1. rhombohedral CdPbSeTe (space group R3m, #160): r2SCAN mean electron mass 0.18 m_e
2. tetragonal F$_{3}$Mg$_{2}$PSn (space group P4/mmm, #123): SevenNet-l3i5 (machine-learned potential) shear modulus (Hill average) 31.83 GPa, Young's modulus (Hill average) 81.85 GPa, elastic constant C11 140.5 GPa, elastic constant C12 24.47 GPa, elastic constant C13 27.70 GPa, elastic constant C33 132.4 GPa
3. cubic HgMgNaNd (space group F$\bar{4}$3m, #216): PBEsol (remark: not the ground state) energy of formation -0.13 eV/atom
4. Ga2Al3P4As (space group R3m), on the lattice of In2Al3P4As: revTPSS calculated band gap 1.30 eV
5. rhombohedral AgF$_{2}$Li (space group R$\bar{3}$m, #166), -3% uniaxial deformation along [1$\bar{1}$00], cell otherwise fixed: PBE static permittivity 8.6
6. monoclinic Ga$_{3}$N$_{8}$Nb$_{3}$ (space group Pm, #6): PBE shortest distance from Ga to its first shell of neighbours 1.911 Å, longest distance from Ga to its first shell of neighbours 2.010 Å
7. tetragonal Cu$_{2}$GeTe$_{4}$Zn (space group I$\bar{4}$2m, #121), biaxially strained by +2.4% in the (001) plane: WC (remark: doubtful) density of states within about 0.2 eV of the Fermi level 0.089 states/eV per atom
8. In2AlAs3 (space group Imm2): r2SCAN volume 26.4 Å³/atom